DFT results

* HfO2/SiO2 on a (001)-oriented silicon substrate, interstitial H (charge -1; 7.4 Å into the Si from the Si/SiO2 interface at the channel's lower face; nearest its centre are H at 0.0 Å, Si at 1.7 Å and Si at 2.4 Å) in a stack: PBEsol on HSE06 geometries (remark: atoms' shifts narrowly missed their lab check; one small model of the interface) initial-state Si 2p binding-energy shift caused by the defect (mean over 2 atoms 2.9 Å from the defect's centre) -0.23 eV, initial-state Si 2p binding-energy shift caused by the defect (one atom 4.2 Å from the defect's centre) -0.49 eV, initial-state Si 2p binding-energy shift caused by the defect (one atom 4.3 Å from the defect's centre) -0.22 eV, initial-state Si 2p binding-energy shift caused by the defect (mean over 2 atoms 4.4 Å from the defect's centre, the lower in value of 2 sorts there) -0.21 eV, initial-state Si 2p binding-energy shift caused by the defect (one atom 4.4 Å from the defect's centre, the higher in value of 2 sorts there) -0.17 eV, initial-state Si 2p binding-energy shift caused by the defect (one atom 4.5 Å from the defect's centre) -0.19 eV
* amorphous indium gallium zinc oxide with an atomic ratio of In:Ga:Zn = 2:1:1, In atom (bonded to 6 O; 3.40 Å from the defect) at an O vacancy holding two H (charge 0; as two H on metals; the missing O was bonded to 1 In, 1 Ga and 2 Zn; nearest metals In at 1.9 Å, Ga at 2.0 Å, Zn at 2.1 Å, Zn at 2.2 Å and Zn at 3.6 Å): DFT (r2SCAN) (remark: not checked against measurements; a learned potential made the glass; with the core hole its sign may differ) initial-state In 1s binding-energy shift (relative to its element's mean in the defect-free film) 0.18 eV, initial-state In 1s binding-energy shift (relative to the same atom without the defect) -0.03 eV
* an isolated pair of neutral Se and Cs atoms, lowest electronic state found, spin-unrestricted: scalar-relativistic r²SCAN expectation value of S² (1.3 Å apart) 0.75, expectation value of S² (1.4 Å apart) 0.75, expectation value of S² (1.5 Å apart) 0.75, expectation value of S² (1.6 Å apart) 0.75, expectation value of S² (1.8 Å apart) 0.75, expectation value of S² (2 Å apart) 0.75
* electron-induced dipolar dissociation of gaseous CHBrI2 into H⁻ and CBrI2⁺: r²SCAN-D4//ωB97X-D3(BJ) (remark: not checked against measurements) thermochemical threshold energy at 0 K 10.51 eV
* gaseous BiF4, name: bismuth tetrafluoride: ωB97M-V//ωB97X-D3(BJ) F 2p share of the orbital emptied by vertical ionization 61 %, Bi 6s share of the orbital emptied by vertical ionization 37 %, root-mean-square radius of the orbital emptied by vertical ionization 1.9 Å
* Σ89 (850)[001] symmetric tilt grain boundary in fcc Cu: DFT (r2SCAN) (remark: this method missed its lab check) grain boundary energy 0.908 J/m², excess volume per area 0.27 Å
* EI fragmentation MoF5(OH) + e⁻ → [OH]⁺ + MoF5 + 2e⁻ (gas phase): PBE0-D3(BJ)//ωB97X-D3(BJ) (remark: not checked against measurements) thermochemical threshold energy at 0 K 15.69 eV
* AlClF(a) → AlF(a) + Cl(a) on RhAl(110)-Al/Rh: harmonic transition-state theory on optB88-vdW//rev-vdW-DF2 (remark: the same calculation in rev-vdW-DF2 missed its lab check on barriers) log10 of the forward rate constant in s⁻¹ (200 °C) 9.7, log10 of the forward rate constant in s⁻¹ (300 °C) 10.3, log10 of the forward rate constant in s⁻¹ (400 °C) 10.7, log10 of the backward rate constant in s⁻¹ (300 °C, per site at unit coverages) 11.1
* one added water molecule (whole or as two hydroxyls) in amorphous In-Zn oxide (In:Zn = 2:1), at a site beside a void where it rests at charge 0 as two hydroxyls, with O bonded to Zn at 2.05 Å, In at 2.16 Å, In at 2.22 Å, and O bonded to Zn at 1.93 Å, In at 2.12 Å: DFT (r2SCAN) (remark: a learned potential made the glass; not checked against measurements, and a related check on crystals missed; one site in one model) energy as two hydroxyls less that as the whole molecule -0.24 eV
* bare monoclinic ZrO2(-111), ordered monolayer of the carboxylic acid C13H26O2 (R-COOH → RCOO* + H*, R = dodecyl, H* on a surface anion), 2.25 molecules per nm², 1 per cell: rev-vdW-DF2 (remark: this kind of calculation missed its lab check; such changes were mostly too negative) change in work function on coating (the step in the vacuum level, with no band bending) -0.71 eV
* two-atom system of uncharged Pd and Te in free space, lowest electronic state found, spin-unrestricted: scalar-relativistic r²SCAN expectation value of S² (0.8 Å apart) 0.00, expectation value of S² (0.9 Å apart) 0.00, expectation value of S² (1 Å apart) 0.00, expectation value of S² (1.1 Å apart) 0.00, expectation value of S² (1.2 Å apart) 0.00, expectation value of S² (1.3 Å apart) 2.01
* the gas-phase dissociative electron attachment e⁻ + In(CH2Ph)Cl2 → In(CH2Ph)Cl + Cl⁻: B2GP-PLYP-D3(BJ)//ωB97X-D3(BJ) (remark: not checked against measurements) thermochemical threshold energy at 0 K 0.22 eV